| compound | system | functional | remark | result |
|---|---|---|---|---|
| (101) surface of α-cristobalite SiO2 with an areal chlorine density of 4.9 nm⁻² | reaction Cl* + RuO4 → RuO4Cl* (bound by one of its O in the place of that Cl), 1.63 nm² periodic slab, gas held at 10 Pa | transition-state theory on r2SCAN+rVV10 | this method missed its lab check on sticking probabilities | Arrhenius E_a of the reaction from the adsorbed state at 250 °C 1.32 eV; log10 of the frequency factor for reaction of the adsorbed molecule in s⁻¹ at 250 °C 11.3; lg(k/s⁻¹) for the reaction starting from the adsorbed state, 250 °C -1.4; log10 of the reverse rate constant in s⁻¹ at 250 °C 5.6; log10 of the forward turnover frequency in s⁻¹ at 250 °C, neglecting the reverse reaction -9.5 |
| bare W(110) slab | reaction Ta(NtBu)(NMe2)3 → C10H26N4Ta* + H* (by C-H scission; Ta(NtBu)(NMe2)3 = (tert-butylimido)tris(dimethylamido)tantalum) at a full inhibitor layer of aniline (bound by aniline → C6H6N* + ½ H2; 2.7 per nm²), 1.48 nm² periodic slab, gas held at 10 Pa | transition-state theory on rev-vdW-DF2//r2SCAN+rVV10 | not checked against measurements; an unconfirmed saddle; the inhibitors move aside, over an unknown barrier; with estimated vibrations | Arrhenius E_a of the reaction from the adsorbed state at 250 °C 0.97 eV; lg(k/s⁻¹) for the reaction starting from the adsorbed state, 250 °C -0.2; lg of the reactive collision probability at the surface at 250 °C -12.9 |